Calculated properties

DFT (r2SCAN) gives an O atom (bonded to 2 Ga and 1 Zn; 2.71 Å from the defect) at interstitial H (charge +1; as a hydroxyl; nearest metals Zn at 2.3 Å, Zn at 2.6 Å, Zn at 2.6 Å, Zn at 2.7 Å and Ga at 2.8 Å) in amorphous-phase InGaZnO4 (remark: not checked against measurements; a learned potential made the glass; without the cell's charged background, about 0.2 eV higher per unit of positive charge; with the core hole its sign may differ) an initial-state O 1s binding-energy shift (relative to its element's mean in the defect-free film) of 0.21 eV and an initial-state O 1s binding-energy shift (relative to the same atom without the defect) of -0.16 eV.